Simulation summary

Within LDA+SOC, BAlAs2 (space group P-3m1) is found to have a DOS within ~0.2 eV of EF of 0.366 states/eV per atom and an average Fermi velocity of 8.797 10⁵ m/s.
Ni2AsBr (space group P-4m2) (+3.6% uniaxial strain along [100], other dimensions held) was studied in AM05+U, where its energy relative to the unstrained structure equals 7.060 meV/atom and its uniaxial normal stress (compression negative) equals 3.600 GPa.
Within DFT-LDA, NbMoTiVSi4 (space group Pmm2) is found to have a computed VBM–CBM gap of 0.0 eV.
Within DFT (PBE), KNaSb2O6 (space group R3) (remark: doubtful: the result may have an error that comes from the set-up or the analysis) is found to have an average first-shell bond length around the Sb site of 2.030 Å.
Sr2ZrSnO6 (space group Fm-3m) was studied in HSEsol, where its computed VBM–CBM gap equals 5.8 eV.
Sr4As2O (space group I4/mmm) (+3% strain along the [110] axis, no transverse cell relaxation) was studied in DFT (PBEsol) (remark: without LO-TO splitting), where its maximum zone-center phonon frequency (no LO-TO splitting) equals 328 cm-1.
Within DFT (PBEsol), RuCo3GeSi3 (space group R3) (at 7.5 GPa) is found to have a unit-cell parameter a of 6.285 Å, a c-axis length of 7.859 Å, a ρ of 8.057 g cm⁻³, a mean nearest-neighbor separation of 2.315 Å and an average distance from the Ru site to its 13 nearest neighbors of 2.581 Å.
W3MoSi8 (space group C2/m) (at 2 GPa) was studied in DFT (PBE), where its volume per atom equals 14 Å³ per atom.
Within DFT (PBE), a 2D form of SnSSe is found to have an electron affinity χ of 5.3 eV.
Within PET-MAD-S 1.6 (machine-learned potential), HfZr3O8 (space group P-4m2) is found to have a volume per atom of 11 Å³ per atom.
Within DFT (PBE), RuIr (space group P4/mmm) is found to have a lowest optical-branch frequency at the BZ center (negative for an imaginary mode) of 148.9 cm-1.
Within DFT (PBEsol), Ga4Al2P5Sb (space group Cm) ((010) plane strained biaxially by +0.8%) is found to have a volume per atom of 22 Å³ per atom.
Nb2ZrPdSi4 (space group Pm) was studied in rev-vdW-DF2, where its DOS within ~0.2 eV of EF equals 0.548 states/eV per atom.
Within PET-OMAD-S (machine-learned potential), SrCu2Sb2 (space group P4/nmm) (+1% biaxial strain in the (001) plane, other dimensions held) is found to have an energy relative to the unstrained structure of 1.912 meV/atom and an average in-plane stress (tensile positive) of 1.373 GPa.
Within r2SCAN meta-GGA, TaOTe (space group Pmn2_1) is found to have a computed VBM–CBM gap of 0.0 eV.
Within DFT (PBE), Sr2TiNbO6 (space group I4/m) is found to have a computed VBM–CBM gap of 0.0 eV.
Ba2RuNbO6 (space group P4/mmm) (+1% uniaxial strain along [110]) was studied in r2SCAN meta-GGA, where its unit-cell parameter a equals 4.087 Å, its c-axis length equals 8.059 Å, its ρ equals 6.965 g cm⁻³, its mean nearest-neighbor separation equals 2.163 Å, its minimum first-shell coordination distance d_min of O equals 1.955 Å and its longest O bond length in the first coordination shell equals 2.075 Å.
A 2D form of Ca2CuO2Br2 (biaxial strain ε∥ = +1.6%) was studied in r2SCAN meta-GGA (remark: without LO-TO splitting), where its maximum zone-center phonon frequency (no LO-TO splitting) equals 569 cm-1.
Within DFT-LDA, KLaPbNbO6 (space group F-43m) (at 2.5 GPa) is found to have a volume per atom of 14 Å³ per atom.
Within DFT (PBEsol), Sn3Ge2SiN8 (space group Pm) (+2% equibiaxial strain in (001), other strain components zero) is found to have an energy relative to the unstrained structure of 11.24 meV/atom and an average in-plane stress (tensile positive) of 6.415 GPa.
Within PET-OMAD-S+D3(BJ) (machine-learned potential), Ga5ScN6 (space group P3m1) is found to have a Hill-averaged shear modulus GH of 76.84 GPa, a Hill-averaged Young's modulus of 201.6 GPa, an elastic stiffness c11 of 303.1 GPa, an elastic stiffness c12 of 124.7 GPa, an elastic stiffness c13 of 104.2 GPa and an elastic stiffness c33 of 332.9 GPa.
Within DFT (PBE), CsKF2 (space group P4/mmm) is found to have a formation energy per atom of -2.6 eV/atom.
Hf2WSiC4 (space group P3m1) (at 2 GPa) was studied in WC, where its DOS within ~0.2 eV of EF equals 0.409 states/eV per atom.
Within r2SCAN meta-GGA, KFeZr2O6 (space group Amm2) (remark: not the ground state) is found to have a largest local spin magnetic moment μ_spin of 3.667 Bohr magnetons.
Within r2SCAN meta-GGA, Ti3Mn3InSb (space group Amm2) ((001) plane strained biaxially by +2.4%) (remark: doubtful) is found to have a total magnetic moment per atom of 0.8 Bohr magnetons per atom.
Within DFT (PBEsol), MgZnSnO4 (space group Imma) ((001) plane strained biaxially by +2.4%) is found to have a volume per atom of 12 Å³ per atom.
Within DFT (PBEsol), HfTi3Si4 (space group Pm) ((001) plane strained biaxially by -1%) is found to have a DOS within ~0.2 eV of EF of 0.293 states/eV per atom, an energy relative to the unstrained structure of 2.966 meV/atom and an average in-plane stress (tensile positive) of -2.977 GPa.
CrVO4-type PVO4 (uniaxial strain ∥ [100]: -1.2%) was studied in PBEsol0 (remark: not the ground state), where its total magnetic moment per atom equals 0.3 Bohr magnetons per atom.
Within DFT (PBE), CuGaTi2O6 (space group R3) is found to have a bulk modulus B of 168 GPa.
Ag2ZnC4N4S4 (space group C2/c) (uniaxial strain ∥ [100]: +1.5%) was studied in DFT (PBEsol), where its energy relative to the unstrained structure equals 0.365 meV/atom and its uniaxial normal stress (compression negative) equals 0.429 GPa.
cubic cesium tin triiodide was studied in PET-OMat-S (machine-learned potential), where its Hill-averaged shear modulus GH equals 7.13 GPa, its Hill-averaged Young's modulus equals 18.71 GPa, its elastic stiffness c11 equals 37.36 GPa, its elastic stiffness c12 equals 6.29 GPa, its elastic stiffness c44 equals 3.97 GPa and its Poisson's ratio νH in the Hill approximation equals 0.313.
Within EAM (force field), Fe4Co5Pt (space group Cmmm) (uniaxial strain ∥ [001]: +0.5%) is found to have an energy relative to the unstrained structure of 0.157 meV/atom and a uniaxial normal stress (compression negative) of 0.877 GPa.